First-principles data

compound	space group	case	functional	remark	result
VRh$_{2}$Sn	No. 139	(001) plane strained biaxially by -0.5%	SCAN	-	density of states N(E) averaged over approximately E$_{F}$ ± 0.2 eV 0.700 states/eV per atom; mean Fermi velocity ⟨v$_{F}$⟩ 3.053 10⁵ m/s; electron spin polarization in an energy window around E$_{F}$ 58.05 %; maximum local spin moment 1.566 μB; E$_{strain}$ 0.835 meV/atom; average in-plane normal stress (+ tensile, − compressive) -1.461 GPa
ordered K$_{1.5}$Na$_{0.5}$TeO$_{4}$	No. 164	-	SevenNet-0+D3(BJ) (machine-learned potential)	-	wavenumber of the lowest-lying optical phonon at the Brillouin zone centre (negative if imaginary) -40.01 1/cm
Sn$_{2}$CGe	No. 8	-	PET-MAD-S 1.6 (machine-learned potential)	-	wavenumber of the lowest-lying optical phonon at the Brillouin zone centre (negative if imaginary) 38.69 1/cm
WTaS$_{3}$Se	No. 156	with the lattice vectors of WReS$_{3}$Se	DFT (PBE)	-	density of states N(E) averaged over approximately E$_{F}$ ± 0.2 eV 0.405 states/eV per atom
Ge$_{2}$Sb$_{2}$S$_{5}$	-	two-dimensional (2D) nanosheet	DFT (PBEsol)	-	IP 5.45 eV
YGa$_{3}$Al$_{2}$N$_{6}$	No. 156	-	PET-MAD-S 1.6 (machine-learned potential)	-	cell volume per atom 12.1 A^3/atom
Fe5B2Si	I4/mcm	-	DFT (PBE)	-	density of states N(E) averaged over approximately E$_{F}$ ± 0.4 eV 0.853 states/eV per atom; electron spin polarization in an energy window around E$_{F}$ -40.27 %; maximum local spin moment 2.085 μB
wurtzite indium monoarsenide	-	-	DFT (r2SCAN)	-	elastic stiffness c44 23.20 GPa
ordered ZnS$_{0.5}$Se$_{0.5}$	No. 115	(110) plane strained biaxially by +0.8%	revPBE+D3	-	cell volume per atom 20.9 A^3/atom
GeN4Si2Zn	I-4	P = 8 GPa	CHGNet 0.3.0 (machine-learned potential)	-	cell volume per atom 10.6 A^3/atom
FeCo$_{2}$Pd	No. 99	(110) plane strained biaxially by +1.2%	DFT (PBE)	-	a-axis lattice constant 2.632 Å; c lattice constant 7.204 Å; volumetric mass density 9.327 g cm⁻³; nearest-neighbor distance averaged over all atoms 2.496 Å; shortest Fe–neighbor distance in the first coordination shell 2.521 Å; maximum distance from Fe to its first-shell neighbors 2.721 Å
La$_{2}$NiZnSb$_{4}$	No. 115	(110) plane strained biaxially by -1.6%	DFT (PBEsol)	-	cell volume per atom 23.6 A^3/atom
ordered Ga$_{0.8}$Al$_{0.2}$P$_{0.4}$As$_{0.6}$	No. 160	(0001) plane strained biaxially by -1.5%	GFN1-xTB (tight binding)	-	E$_{strain}$ 4.468 meV/atom; average in-plane normal stress (+ tensile, − compressive) -2.144 GPa
HfZrN2	P4/mmm	-	DFT (LDA)	-	density of states N(E) averaged over approximately E$_{F}$ ± 0.2 eV 0.299 states/eV per atom; mean Fermi velocity ⟨v$_{F}$⟩ 10.37 10⁵ m/s
Pb$_{3}$S$_{2}$Se	No. 10	-	DFT (LDA)	-	formation energy per atom -0.58 eV atom⁻¹
Ti5CN4	R-3m	+1% biaxial strain in the (0001) plane	PET-OMAD-S (machine-learned potential)	-	E$_{strain}$ 2.967 meV/atom; average in-plane normal stress (+ tensile, − compressive) 4.970 GPa
Co$_{2}$PdSi$_{6}$	No. 71	-	DFT (LDA)	-	calculated electronic band gap 0.00 eV
ordered MgBr$_{1.5}$I$_{0.5}$	No. 156	-	PBE+D3(BJ)	-	cell volume per atom 28.1 A^3/atom
ordered Rb$_{0.5}$Li$_{0.5}$TaO$_{3}$	No. 155	with the lattice vectors of KLiTa$_{2}$O$_{6}$	DFT (PBEsol)	-	nearest-neighbor distance averaged over all atoms 2.078 Å; average distance from the Rb site to its 12 nearest neighbors 2.785 Å
CaZn2Ge2	P4/nmm	-	DFT (PBEsol)	-	density of states N(E) averaged over approximately E$_{F}$ ± 0.2 eV 0.196 states/eV per atom
Ga$_{3}$NPAs	No. 8	-	MACE-MPA-0 (machine-learned potential)	without LO-TO splitting	highest-frequency Γ mode without LO–TO splitting 428 1/cm
ordered In$_{0.5}$Al$_{0.5}$BN$_{2}$	No. 115	-	PET-OMat-S (machine-learned potential)	-	bulk modulus 224 GPa
Ba$_{2}$ScTaO$_{6}$	No. 123	-	DFT (r2SCAN)	doubtful: it includes the strain energy of another functional's geometry	formation energy per atom -3.43 eV atom⁻¹
W$_{7}$Co	No. 12	-	DFT (PBEsol)	not the ground state	density of states N(E) averaged over approximately E$_{F}$ ± 0.2 eV 0.705 states/eV per atom; electron spin polarization in an energy window around E$_{F}$ -15.91 %; maximum local spin moment 1.426 μB